DFT results

| Crystal | Symmetry | Case | Method | Result |
|---|---|---|---|---|
| BaMgZnBi2 | #36 | - | MACE-MPA-0 (machine-learned potential) | G_VRH 14.82 GPa; aggregate Young's modulus Y (VRH) 38.64 GPa; Poisson's ratio (Voigt–Reuss–Hill average) 0.303; longitudinal wave velocity of the polycrystalline aggregate 2.791 km s⁻¹; speed of sound (shear waves, polycrystal) 1.483 km s⁻¹; θD from elastic constants 155.8 K |
| BaCo2Ge | #194 | - | SevenNet-l3i5 (machine-learned potential) | G_VRH 31.62 GPa; aggregate Young's modulus Y (VRH) 83.98 GPa; elastic constant C11 213.6 GPa; elastic constant C12 89.43 GPa; elastic constant C13 34.53 GPa; elastic constant C33 86.27 GPa |
| HfPd6Ag | Cmmm | Cmmm order | PET-OMat-S (machine-learned potential) | G_VRH 53.31 GPa; aggregate Young's modulus Y (VRH) 143.4 GPa; maximum zone-centre phonon frequency ω_max of the modelled cell 198.3 cm⁻¹; relative energy E_rel (reference: P4/mmm ordering) 14.74 meV atom⁻¹; Poisson's ratio (Voigt–Reuss–Hill average) 0.345; longitudinal wave velocity of the polycrystalline aggregate 4.334 km s⁻¹ |
| Sc6MoO12 | #148 | - | PET-OMAD-S (machine-learned potential) | G_VRH 77.03 GPa; aggregate Young's modulus Y (VRH) 200.6 GPa; elastic constant C11 259.2 GPa; elastic constant C12 128.5 GPa; elastic constant C13 109.6 GPa; elastic constant C33 309.5 GPa |
| MnAl6Si2 | P-62m | - | MACE-MPA-0 (machine-learned potential) | G_VRH 26.75 GPa; aggregate Young's modulus Y (VRH) 72.73 GPa; elastic constant C11 128.7 GPa; elastic constant C12 69.82 GPa; elastic constant C13 75.67 GPa; elastic constant C33 90.02 GPa |
| Pb4CdTe5 | I4/mmm | - | PET-OMAD-S (machine-learned potential) | G_VRH 20.29 GPa; aggregate Young's modulus Y (VRH) 52.37 GPa; elastic constant C11 67.70 GPa; elastic constant C12 46.94 GPa; elastic constant C13 9.14 GPa; elastic constant C33 109.5 GPa |
| Y3TiCo8 | #160 | - | PET-OMat-S (machine-learned potential) | G_VRH 28.46 GPa; aggregate Young's modulus Y (VRH) 78.07 GPa; elastic constant C11 143.1 GPa; elastic constant C12 88.23 GPa; elastic constant C13 76.62 GPa; elastic constant C33 144.7 GPa |
| LiCuHgSiS4 | #82 | - | PET-OMat-S+D3(BJ) (machine-learned potential) | G_VRH 23.62 GPa; aggregate Young's modulus Y (VRH) 62.89 GPa; elastic constant C11 86.34 GPa; elastic constant C12 55.81 GPa; elastic constant C13 51.29 GPa; elastic constant C33 73.58 GPa |
| Ru3Ni2Cu | #156 | - | MACE-MPA-0 (machine-learned potential) | G_VRH 104.2 GPa; aggregate Young's modulus Y (VRH) 270.4 GPa; elastic constant C11 388.4 GPa; elastic constant C12 166.3 GPa; elastic constant C13 133.6 GPa; elastic constant C33 366.2 GPa |
| Cs2ZrBr5Cl | #107 | - | PET-OMAD-S (machine-learned potential) | G_VRH 5.87 GPa; aggregate Young's modulus Y (VRH) 14.91 GPa; elastic constant C11 19.42 GPa; elastic constant C12 4.90 GPa; elastic constant C13 8.04 GPa; elastic constant C33 16.66 GPa |
| Cu5AgNi2 | I4/mmm | - | SevenNet-l3i5 (machine-learned potential) | G_VRH 52.86 GPa; aggregate Young's modulus Y (VRH) 142.5 GPa; elastic constant C11 199.6 GPa; elastic constant C12 135.6 GPa; elastic constant C13 137.1 GPa; elastic constant C33 190.1 GPa |
| Mg2Co5O7 | #44 | - | rigid-ion Morse (force field) | G_VRH 32.05 GPa; aggregate Young's modulus Y (VRH) 88.24 GPa; Poisson's ratio (Voigt–Reuss–Hill average) 0.377; longitudinal wave velocity of the polycrystalline aggregate 6.010 km s⁻¹; speed of sound (shear waves, polycrystal) 2.674 km s⁻¹; θD from elastic constants 391.8 K |
| PbWO4 | I41/amd | - | SevenNet-0 (machine-learned potential) | G_VRH 16.34 GPa; aggregate Young's modulus Y (VRH) 45.30 GPa; elastic constant C11 110.3 GPa; elastic constant C12 34.71 GPa; elastic constant C13 49.65 GPa; elastic constant C33 111.5 GPa |
| Pt7Co | #225 | - | PET-OMat-S (machine-learned potential) | G_VRH 62.97 GPa; aggregate Young's modulus Y (VRH) 172.6 GPa; elastic constant C11 277.1 GPa; elastic constant C12 194.5 GPa; elastic constant C44 83.55 GPa; Poisson's ratio (Voigt–Reuss–Hill average) 0.370 |
| Mn5Al6 | Immm | - | PET-OMat-S (machine-learned potential) | G_VRH 51.47 GPa; aggregate Young's modulus Y (VRH) 133.2 GPa; Poisson's ratio (Voigt–Reuss–Hill average) 0.294; longitudinal wave velocity of the polycrystalline aggregate 6.078 km s⁻¹; speed of sound (shear waves, polycrystal) 3.284 km s⁻¹; θD from elastic constants 454.9 K |
| Co2NiAg3 | #156 | - | EAM (force field) | G_VRH 43.31 GPa; aggregate Young's modulus Y (VRH) 117.3 GPa; elastic constant C11 200.5 GPa; elastic constant C12 116.4 GPa; elastic constant C13 89.93 GPa; elastic constant C33 208.8 GPa |